[r2SCAN+rVV10] α-quartz SiO₂(0001) at a geminal silanol density of 9.7 nm⁻², reaction O-H* + SiH3(NiPr2) → O-SiH3* + HNiPr2 (first ligand exchange), 1.44 nm² cell (remark: this method missed its lab check on barriers; the saddle covers only part of the step): forward reaction barrier from the adsorbed state = 0.17 eV, transition-state energy relative to the separated reactants = -0.52 eV, reverse barrier from the adsorbed products = 0.45 eV, overall kinetic barrier for reaction and desorption (largest cumulative climb between any state and a later one) = 0.37 eV